Computed values

transition-state theory on rev-vdW-DF2//r2SCAN+rVV10 run on methylated amorphous SiO2 (a model of SiOCH), with 2.8 Si-CH3 and 1.4 OH per nm², reaction O-[C4H12NSi]* + MoO2Cl2 → O-MoOCl2(O[C4H12NSi])* at a full inhibitor layer of bis(dimethylamino)dimethylsilane (bound by SiMe2(NMe2)2 + H* → SiC4H12N* + C2H7N; 0.7 per nm²), 1.45 nm² cell, gas at 10 Pa (remark: not checked against measurements; from a constrained structure, not a true saddle; one patch of a glass that a learned potential made; the product can fall back, so it assumes a further step that takes 1 s; the slab may have a lower form; with estimated vibrations) finished: log10 of the net rate per site in s⁻¹ at 250 °C, for this reaction in the absence of competing ones = -13.4, log10 of the net rate per site in s⁻¹ at 400 °C, for this reaction in the absence of competing ones = -11.6, log10 of the net rate per site in s⁻¹ at 550 °C, for this reaction in the absence of competing ones = -11.8